compound	symmetry	functional	result
NbMo₂	I4/mmm	r²SCAN	width of hyperbolic range 0.00 eV; mean interband ε2 from 800 to 2500 nm 40
Ba2MnHfO6	Fm-3m	r2SCAN+U	mean Bader basin volume (Ba) 20.5 Å³; mean Bader basin volume (Mn) 6.8 Å³; mean Bader basin volume (Hf) 9.8 Å³; mean Bader basin volume (O) 12.2 Å³
Ru₂AlSi	P4/mmm	r²SCAN	states at the Fermi level 0.41 per eV per atom
Ca₂SiO₄	C2/c	r²SCAN	calculated band gap 5.30 eV
Ca4Ag3Sn	R-3m	r²SCAN	reflectance (450 nm) 37 %; reflectance (550 nm) 55 %; reflectance (633 nm) 66 %; reflectance (650 nm) 69 %
UTiCl₆	C2/m	r2SCAN+U+rVV10	electrons per atom (filled shells, U 6d) 2.0; electrons per atom (filled shells, U 5f) 2.9; band centre from the valence band top (filled shells, U 5f) -0.96 eV; electrons per atom (filled shells, Ti 3d) 2.5; band centre from the valence band top (filled shells, Ti 3d) -1.98 eV; electrons per atom (filled shells, Cl 3p) 5.4
Ca₂NiAu₃Al₄	P4̄m2	r²SCAN	field gradient Vzz (Ca) 0.99 ×10²¹ V/m²; field gradient's asymmetry (Ca) 0.16; quadrupole coupling size (Ca) 0.979 MHz; highest NQR line (Ca) 0.209 MHz; field gradient Vzz (Ni) -0.37 ×10²¹ V/m²; field gradient's asymmetry (Ni) 0.00
Sc₆RhAg	I4/mmm	r²SCAN	calculated band gap 0.00 eV